YPd2Si2 [I4/mmm] / r2SCAN meta-GGA / elastic shear modulus 59.5 GPa / Young's modulus 157 GPa
Cd2(CN2)F2 [P2/m] / PBEsol, at 300 K with vibrations / atomic volume at room temperature with phonon contributions (PBEsol) 14.44 Å3/atom
AuCu3-type GdSn3 / DFT (PBE) / D_calc 8.04 g/cm^3 / energy relative to competing phases -6 meV/atom / cohesive energy of the solid 3.78 eV/atom / DOS at the Fermi level 0.77 per eV per atom
Ca2MgTeO6 [P21/c] / DFT (PBE) / cell volume per atom 12.1 Å3/atom